{"formula": "Mg at the (20-21)[1-210] symmetric tilt grain boundary in hcp Ru", "case": "most stable site, one solute atom per 0.72 nm²", "xc": "r²SCAN", "shortest Mg-Ru distance from the solute [Å]": 2.72, "Bader charge of the Mg solute [e]": 1.59, "Voronoi volume of the Mg solute [Å³]": 15.4}